First-principles data

| crystal | space group | method | result |
|---|---|---|---|
| HfY₂Mg₃ | P4/mmm | r²SCAN | theoretical density 4.695 g/cm^3; mean NN distance 3.167 Å; a-axis length 3.633 Å; c-axis length 11.51 Å; mean distance d_avg of the 8 nearest atoms from the Hf site 3.059 Å |
| Ti3Ir2NiSi3 | P-62m | r²SCAN | theoretical density 8.952 g/cm^3; mean NN distance 2.509 Å; a-axis length 7.028 Å; c-axis length 2.910 Å; mean distance d_avg of the 2 nearest atoms from the Si site 2.457 Å |
| Sr3Ca3PbS8 | R-3m | r²SCAN | theoretical density 3.518 g/cm^3; mean NN distance 2.819 Å; a-axis length 8.211 Å; c-axis length 20.53 Å; mean distance d_avg of the 6 nearest atoms from the Pb site 2.714 Å |
| PtLaO₄ | P1̄ | PBEsol | theoretical density 7.812 g/cm^3; mean NN distance 1.847 Å; a-axis length 3.981 Å; b 4.112 Å; c-axis length 5.923 Å; mean distance d_avg of the 4 nearest atoms from the Pt site 1.942 Å |
| YSm₃O₄Br₄ | I4mm | PBEsol | theoretical density 6.272 g/cm^3; mean NN distance 2.544 Å; a-axis length 5.468 Å; c-axis length 16.35 Å; average bond length from Sm to its 4 closest atoms 2.273 Å; average bond length from Y to its 4 closest atoms 2.217 Å |
| Ag₂IrPd₅ | P2/m | r²SCAN | theoretical density 12.77 g/cm^3; mean NN distance 2.744 Å; a-axis length 4.812 Å; b 2.781 Å; c-axis length 9.272 Å; angle β between the conventional lattice vectors a and c 99.94 ° |
| MoHfS₂Te₂ | P3m1 | rVV10 | theoretical density 6.751 g/cm^3; mean NN distance 2.627 Å; a-axis length 3.561 Å; c-axis length 13.30 Å; mean distance d_avg of the 6 nearest atoms from the Mo site 2.642 Å |
| Al₂Na₂Po₃Te | Fmm2 | r²SCAN | theoretical density 5.671 g/cm^3; mean NN distance 2.899 Å; a-axis length 6.999 Å; b 11.98 Å; c-axis length 11.94 Å; average bond length from Po to its 2 closest atoms 2.743 Å |
| W₃V₂Ta₂ | R3̄m | r²SCAN | theoretical density 15.38 g/cm^3; mean NN distance 2.680 Å; a-axis length 4.464 Å; c-axis length 19.05 Å; mean distance d_avg of the 14 nearest atoms from the Ta site 2.915 Å |
| Al₄CuMo | I4/mmm | r²SCAN | theoretical density 4.229 g/cm^3; mean NN distance 2.581 Å; a-axis length 6.172 Å; c-axis length 5.512 Å; mean distance d_avg of the 10 nearest atoms from the Mo site 2.616 Å |
| Ga₂In₂N₃As | Pmm2 | r²SCAN | theoretical density 6.354 g/cm^3; mean NN distance 2.099 Å; a-axis length 3.479 Å; b 3.609 Å; c-axis length 10.12 Å; avg. 1NN shell distance (Ga site) 2.019 Å |
| SrPdCd | P-6m2 | r²SCAN | theoretical density 6.412 g/cm^3; mean NN distance 2.940 Å; a-axis length 4.680 Å; c-axis length 4.184 Å; mean distance d_avg of the 3 nearest atoms from the Cd site 2.702 Å |
| Al₂NbMo | P4/mmm | r²SCAN | theoretical density 6.338 g/cm^3; mean NN distance 2.754 Å; a-axis length 3.895 Å; c-axis length 4.193 Å; mean distance d_avg of the 12 nearest atoms from the Mo site 2.826 Å |
| ThK₂I₅Br | Cm | r²SCAN+D3(BJ) | theoretical density 4.000 g/cm^3; mean NN distance 3.078 Å; a-axis length 8.303 Å; b 14.68 Å; c-axis length 7.000 Å; angle β between the conventional lattice vectors a and c 94.09 ° |
| Ti₃W₆AlTa₂ | Imm2 | r²SCAN | theoretical density 13.87 g/cm^3; mean NN distance 2.686 Å; a-axis length 4.501 Å; b 9.627 Å; c-axis length 9.037 Å; average bond length from Ta to its 14 closest atoms 2.958 Å |
| CaNiGeSi2 | I4mm | r²SCAN | theoretical density 4.557 g/cm^3; mean NN distance 2.438 Å; a-axis length 4.106 Å; c-axis length 9.838 Å; mean distance d_avg of the 5 nearest atoms from the Ni site 2.288 Å |